First-principles data

r2SCAN+rVV10 predicts that a 6-atom Re cluster on the bare NiAl(110) surface (lowest heaped or upright form) (remark: the program warned about an electronic state) has a d_min(Re-Re) in the cluster of 2.32 Å, a d_min(Al_surf) of 2.47 Å, a net Bader charge of the cluster of -1.59 e, a net Hirshfeld spin moment of the cluster of 1.6 μB and an E_adh, frozen free-cluster reference (positive = bound) of 14.67 eV.

r2SCAN+rVV10 predicts that a supported Re_3 cluster on a single layer of MoSe2 (lowest flat-lying form) has a d_min(Re-Re) in the cluster of 2.28 Å, a d_min(Se_surf) of 2.48 Å, a net Bader charge of the cluster of 0.55 e, a net Hirshfeld spin moment of the cluster of 4.2 μB and an E_adh, frozen free-cluster reference (positive = bound) of 2.94 eV.

r2SCAN+rVV10 gives a 4-atom Re cluster on β-Si3N4(10-10) with 4.5 NH2 and 4.5 NH per nm² (lowest heaped or upright form) (remark: may include a change of the surface itself) a d_min(Re-Re) in the cluster of 2.26 Å, a d_min(N_surf) of 2.21 Å, a net Bader charge of the cluster of -0.04 e, a net Hirshfeld spin moment of the cluster of 1.8 μB and an E_adh, frozen free-cluster reference (positive = bound) of 4.65 eV.

r2SCAN+rVV10 predicts that Re5 cluster on Ta(110) (lowest flat-lying form) has a d_min(Re-Re) in the cluster of 2.53 Å, a d_min(Ta_surf) of 2.44 Å, a net Bader charge of the cluster of -3.23 e, a net Hirshfeld spin moment of the cluster of 0.0 μB and an E_adh, frozen free-cluster reference (positive = bound) of 24.38 eV.

r2SCAN+rVV10 gives Re_2 cluster on the bare WC(0001) surface with W as the outermost layer (lowest flat-lying form) a d_min(Re-Re) in the cluster of 2.85 Å, a d_min(W_surf) of 2.45 Å, a net Bader charge of the cluster of -1.02 e, a net Hirshfeld spin moment of the cluster of 0.8 μB and an E_adh, frozen free-cluster reference (positive = bound) of 11.35 eV.

r2SCAN+rVV10 gives the Re_5 cluster on α-cristobalite SiO2(101) (2.4 OSiMe3/nm², 2.4 OH/nm²) (lowest flat-lying form) (remark: a lower flat form between the capping groups may have been missed; the flat form may be barely stable, or a saddle; the flat form isn't level) a d_min(Re-Re) in the cluster of 2.25 Å, a d_min(H_surf) of 2.04 Å, a net Bader charge of the cluster of 0.05 e, a net Hirshfeld spin moment of the cluster of 1.0 μB and an E_adh, frozen free-cluster reference (positive = bound) of 1.32 eV.

DFT (PBEsol) predicts that the clean distorted cubic TaN(100) surface with an adsorbed Re_2 cluster (lowest flat-lying form) (remark: a soft, vacancy-free slab, unlike the real crystal) has a d_min(Re-Re) in the cluster of 2.42 Å, a d_min(N_surf) of 1.92 Å, a net Bader charge of the cluster of -0.41 e, a net Hirshfeld spin moment of the cluster of 0.0 μB and an E_adh, frozen free-cluster reference (positive = bound) of 8.47 eV.